Calculated properties

At the HSE06 ΔSCF on r²SCAN geometries level, a Ga atom (with a share of the trapped electrons; neighbours O at 1.84, 1.84 and 2.00 Å; nearest metal Ga at 2.42 Å; 3.32 Å from the defect) at interstitial H (charge -1; as a hydroxyl; nearest metals Zn at 2.5 Å, Ga at 2.7 Å, In at 2.9 Å, Ga at 3.3 Å and Ga at 3.6 Å) in low-density a-InGaZnO4 (ρ = 5.24 g/cm³) (remark: not checked against measurements; a learned potential made the glass; metals trap two of the electrons, and in HSE06 such forms are almost never as stable as charge +1; includes a lasting rearrangement of the glass; without the cell's charged background, about 0.2 eV higher per unit of positive charge) shows a core-level Ga 2p binding-energy shift (relative to its element's mean in the defect-free film) of -0.29 eV.